{"compound": "Al", "space_group": "Fm-3m", "system": "Br trapped at a vacancy, Br next to 12 Al", "method": "r2SCAN", "shortest bromine-aluminum distance [Å]": 2.92, "d(Br–V_Al) with the vacancy at the nearest ideal Al site [Å]": 0.00}